Simulation summary

r2SCAN run on InCo₂Mn (Fm3̄m) (remark: doubtful: the cells may be in different spin or electronic states, so their differences needn't come from the stated change) finished: calculated density = 8.851 g/cm³, mean nearest-neighbour distance = 2.597 Å, unit cell dimension a = 5.998 Å, avg. NN distance at the In site (8 neighbors) = 2.597 Å